First-principles data

Task: estimate the rVV10 result for Mo2S2SeTe in Cm, monoclinic (+1% biaxial strain in the (100) plane).
Answer: lowest zone-center optical phonon frequency (negative if imaginary) 100.6 cm^-1

Task: estimate the r2SCAN-L result for MgScCu4 in F-43m, cubic.
Answer: density of states N(E) averaged over approximately EF ± 0.4 eV 0.503 states/eV per atom

Task: estimate the PET-OMAD-S (machine-learned potential) result for Zn5Cu3 in P4/mmm, tetragonal (remark: doubtful: it relaxed to a cell whose proportions differ from the given one's by over 8%; without LO-TO splitting).
Answer: highest optical phonon frequency at Γ 232 cm^-1

Q: What does r2SCAN meta-GGA give for PtPd2Cd in P4/mmm, tetragonal?
A: The theoretical density is 13.57 g/cc, the average distance from each atom to its closest neighbor is 2.798 Å, the unit-cell edge length a is 4.074 Å, the cell parameter along the c axis is 3.837 Å and the mean Cd-site bond distance (CN = 12) is 2.826 Å.

Q: What does PET-OMat-S (machine-learned potential) give for BaNi2Ge2 in Fmmm?
A: The highest zone-center phonon frequency of the computed cell is 249.6 cm^-1.

Q: What does AFQMC give for CaCsSCl in R3m, rhombohedral?
A: The cohesive energy is 3.939 eV/atom.

Q: What does HSE06+D3 give for Al2SeSBr2 in P-1, triclinic?
A: The unit-cell edge length a is 7.503 Å, the cell length b is 7.500 Å, the cell parameter along the c axis is 8.042 Å, the theoretical density is 3.114 g/cc, the average distance from each atom to its closest neighbor is 2.283 Å and the mean bond length at the Se site for 3-fold coordination is 2.432 Å.

Task: estimate the HSE12s result for CaCoAuGe2 in F222, orthorhombic (remark: doubtful).
Answer: average volume per atom 19 Å³ per atom

Q: What does GGA-PBEsol give for TlPF6 in R-3, rhombohedral (on the lattice of TlAsF6)?
A: The lowest zone-center optical phonon frequency (negative if imaginary) is 22.98 cm^-1, the ⟨ε∞⟩ is 2.210, the mean long-wavelength refractive index is 1.487 and the refractive index difference ne − no is 0.040.

Task: estimate the GGA-PBEsol result for K2Na2OSe in P4mm, tetragonal (+1.6% biaxial strain in the (100) plane).
Answer: calculated VBM–CBM gap 1.6 eV

Q: What does PET-MAD-S 1.6 (machine-learned potential) give for Na2N2Cl in C2/m, monoclinic?
A: The highest zone-center phonon frequency of the computed cell is 1956 cm^-1.

Task: estimate the TM result for Mg2PtAg in Cmmm.
Answer: average volume per atom 16 Å³ per atom

Q: What does GGA-PBEsol give for ordered HgSe0.125Te0.875 in P3m1, trigonal (remark: without LO-TO splitting)?
A: The highest optical phonon frequency at Γ is 158 cm^-1.

Q: What does PET-OMAD-S (machine-learned potential) give for Zr3Pt2RuZn3 in P-62m, hexagonal?
A: The lowest zone-center optical phonon frequency (negative if imaginary) is 89.98 cm^-1.

Task: estimate the MACE-MPA-0 (machine-learned potential) result for Mg2BeHgTe4 in P-42m, tetragonal.
Answer: average volume per atom 32 Å³ per atom

Q: What does r2SCAN meta-GGA give for TaZnGaAl in I-4m2, tetragonal?
A: The lowest zone-center optical phonon frequency (negative if imaginary) is 109.2 cm^-1, the basal-plane resistivity due to electron-phonon scattering at 300 K is 15.72 micro-ohm cm, the phonon-limited resistivity along the c axis at 300 K is 13.65 micro-ohm cm, the electron-phonon coupling strength λ is 0.271 and the mean free path of electrons at 300 K is 11.06 nm.

Q: What does DD-RSH-CAM give for Rb6Au4BrCl in I4/mmm, tetragonal?
A: The calculated VBM–CBM gap is 1.8 eV.

Q: What does r2SCAN meta-GGA give for Be2Cd2ZnTe5 in R3m, rhombohedral?
A: The effective mass of electrons is 0.14 m₀.

Experiment gives HfO2 (P21/c) a band gap of 5.7 eV (monoclinic).
Q: What does r2SCAN meta-GGA give for baddeleyite-type HfO2?
A: The calculated VBM–CBM gap is 4.6 eV.

Q: What does GGA-PBEsol give for La2Ni3Ge in P-6m2?
A: The bulk elastic modulus is 97 GPa.

Task: estimate the r2SCAN meta-GGA result for orthorhombic ZnSiN2 (+0.5% biaxial strain in the (001) plane) (remark: without LO-TO splitting).
Answer: highest optical phonon frequency at Γ 942 cm^-1

In the lab, AlAs (F-43m) shows a cohesive energy of 3.78 eV per atom.
Task: estimate the AFQMC result for zinc-blende AlAs in F-43m, cubic.
Answer: cohesive energy 3.886 eV/atom

Task: estimate the r2SCAN+rVV10 result for Ta4Si3GeS4 in I-42m, tetragonal.
Answer: lowest zone-center optical phonon frequency (negative if imaginary) 72.56 cm^-1

Q: What does r2SCAN meta-GGA give for Mo3PtGeSi3 in P4mm, tetragonal?
A: The average volume per atom is 14 Å³ per atom.

Q: What does r2SCAN meta-GGA give for Ga3AlP2As2 in R3m, rhombohedral (+1% biaxial strain in the (11-20) plane)?
A: The relative change in the (11-20) interplanar spacing is -0.502 %.

Q: What does r2SCAN meta-GGA give for Rb2Li2CaZnSe4 in C222, orthorhombic (+3.38% shear strain between [010] and [001])?
A: The lowest zone-center optical phonon frequency (negative if imaginary) is 44.70 cm^-1, the ⟨ε∞⟩ is 4.021 and the mean long-wavelength refractive index is 2.005.

Task: estimate the HSE06 hybrid DFT result for LaSc3S4 in Pm-3m.
Answer: formation enthalpy -1.9 eV/atom

Q: What does r2SCAN+D3(BJ) give for ordered BBr0.5I2.5 in Pm, monoclinic?
A: The formation enthalpy is -0.4 eV/atom.

Q: What does rVV10 give for gamma-H4NBr (+0.75% uniaxial strain along [100])?
A: The lowest zone-center optical phonon frequency (negative if imaginary) is 73.85 cm^-1.

Q: What does GGA-PBEsol give for HfZrTi2N4 in Pmmm, orthorhombic?
A: The resistivity ρ at 300 K is 20 micro-ohm cm.

Task: estimate the MS-B86bl result for YTiWIr2 in I-4m2, tetragonal.
Answer: formation enthalpy -0.6 eV/atom

Task: estimate the rSCAN result for Mg3BN3 in P63/mmc.
Answer: formation enthalpy -1.1 eV/atom